Computed values

A sheet of MgBi2Te4 (R-3m) (1 layer) was studied in r2SCAN+D3(BJ) (remark: doubtful), where its mean electron mass equals 0.12 m_e.
Within DFT-r2SCAN, La2FePdO6 (R-3) (remark: not the ground state) is found to have a density of states within about 0.2 eV of the Fermi level of 0.203 states/eV per atom, a spin polarisation near the Fermi level of -100 % and a largest spin moment on one atom of 3.720 μB.
Within DFT-PBEsol, Sc_W in tetragonal WO3 (P4/ncc, No. 130) (1 of 8 replaced) is found to have a largest spin moment on one atom of 0.748 μB.
Al4GaB7P12 (Cm) (close pair) was studied in B3PW91, where its theoretical widest gap near the Fermi level equals 1.529 eV and its theoretical gap between filled and empty levels equals 1.529 eV.